Simulation summary

Q: What does r²SCAN+rVV10 give for a (100) slab of BiAuO3 in Pnma, #62?
A: The E_surf is 0.43 J/m².

Task: estimate the r²SCAN+rVV10 result for a (20-1) slab of Cu2In2Te3S in C2, #5.
Answer: E_surf 0.53 J/m²

Q: What does r²SCAN+rVV10 give for La2Ni2Cd in Cmmm, #65?
A: The volume is 22.6 Å³/atom.

Task: estimate the r2SCAN result for Ti3Al in P63/mmc, #194.
Answer: density 4.28 g/cm^3, E_compound − E_competing phases -41 meV/atom, atomisation energy per atom 4.70 eV per atom and total density of states (TDOS) at E_F 0.53 per eV per atom
Experiment gives Ti3Al (P63/mmc) a density of 4.2 g/cm³.

Task: estimate the r2SCAN result for HfTaC2 in R-3m, #166.
Answer: calculated band gap 0.00 eV

Q: What does r²SCAN+U give for Mn16O3SF24 in I-42m?
A: The shear modulus μ is 27 GPa and the Young modulus is 75 GPa.

Task: estimate the r2SCAN result for Ca2PbO4 in Pbam, #55.
Answer: formation energy -2.36 eV per atom

Task: estimate the r2SCAN result for Mg3Pd4Sb in R-3m.
Answer: density 7.87 g/cm^3, E_compound − E_competing phases 6 meV/atom, atomisation energy per atom 3.68 eV per atom and total density of states (TDOS) at E_F 0.26 per eV per atom

Task: estimate the r2SCAN result for Ta3Cr3N in Fd-3m, #227.
Answer: maximum atomic magnetic moment μ_max 0.78 μ_B, saturation magnetization 0.09 T and Fermi-level spin polarization magnitude 54 %

Task: estimate the r²SCANh result for Zn4HfTi5O16 in Cm, #8.
Answer: net magnetization 0.00 μB per atom

Task: estimate the HSE06 result for LuBiO4 in P2/c, #13.
Answer: calculated band gap 2.01 eV

Q: What does r2SCAN give for Ti5WC6 in C2/m, #12?
A: The density is 6.77 g/cm^3, the E_compound − E_competing phases is -8 meV/atom, the atomisation energy per atom is 7.29 eV per atom and the total density of states (TDOS) at E_F is 0.28 per eV per atom.

Task: estimate the r2SCAN result for a (21-34) slab of In3VO6 in R-3, #148.
Answer: E_surf 1.07 J/m²

Task: estimate the r2SCAN result for Lu12FeTa3O28 in C2.
Answer: shear modulus μ 92 GPa and Young modulus 231 GPa

Task: estimate the r2SCAN result for W2FeB2 in Immm, #71.
Answer: formation energy -0.36 eV per atom

Task: estimate the revTPSS result for interstitial Co in Mo2GaC MAX phase in P63/mmc.
Answer: Co–host binding energy for a single guest atom -0.87 eV, volume occupied by a single inserted Co atom 7.4 Å^3 and change in total magnetization of the cell upon insertion of one Co atom 0.00 μ_B

Q: What does r2SCAN give for a (10-10) slab of Ba3Au2 in R-3, #148?
A: The E_surf is 0.44 J/m².

Task: estimate the r2SCAN result for Zr8C2O in C2/m, #12.
Answer: formation energy -0.90 eV per atom

Task: estimate the r2SCAN result for Ca2Nd2NiMnO8 in P21.
Answer: incompressibility 147 GPa

Q: What does r2SCAN give for Au8Ga in Immm, #71?
A: The calculated band gap is 0.00 eV.

Task: estimate the r²SCAN+rVV10 result for Rb2Zr3Te6 in C2/m, #12.
Answer: formation energy -1.17 eV per atom

Task: estimate the r2SCAN result for OsTe2 in Pa-3.
Answer: net magnetization 0.00 μB per atom

Q: What does r2SCAN give for a (10-10) slab of Nb10Ge6C in P-31m, #162?
A: The E_surf is 2.00 J/m².

Task: estimate the the study of adsorption in HSE06+D4 (starting from r²SCAN's structures) result for a (100) slab of lautite (CuAsS) (remark: at this coverage).
Answer: adsorption energy of hydrogen from HSE06 with the D4 dispersion correction 0.47 eV and E_ads(H) − E_ads(S) (HSE06+D4) -0.06 eV

Task: estimate the r2SCAN result for SrCu2GeSe4 in Ama2, #40.
Answer: volume 23.9 Å³/atom

Task: estimate the r2SCAN result for FeNi5 in C2/m, #12.
Answer: formation energy -0.05 eV per atom

Task: estimate the r²SCAN+U+rVV10, with faces that a learned potential relaxed and DFT didn't result for delafossite CuFeO2 in R-3m.
Answer: formation energy of a 5 nm nanoparticle from MLIP-relaxed slabs (no DFT relaxation) -1.172 eV per atom

Q: What does r2SCAN give for Ba3Ir4In4 in I-43m, #217?
A: The volume is 25.9 Å³/atom.

Q: What does r2SCAN give for In2TeSe4 in I4/m, #87?
A: The net magnetization is 0.00 μB per atom.

Task: estimate the r2SCAN result for a (110) slab of GdCu4In in F-43m, #216.
Answer: E_surf 1.51 J/m²

Q: What does r²SCAN+rVV10 give for RbTlS4 in P4/nbm?
A: The density is 4.59 g/cm^3, the E_compound − E_competing phases is 47 meV/atom, the atomisation energy per atom is 3.08 eV per atom and the total density of states (TDOS) at E_F is 0.37 per eV per atom.

Q: What does r2SCAN give for Sc2IrO6 in P321, #150?
A: The maximum atomic magnetic moment μ_max is 1.15 μ_B, the saturation magnetization is 0.00 T and the energy change from FM to the most stable non-FM ordering is -54 meV per magnetic atom.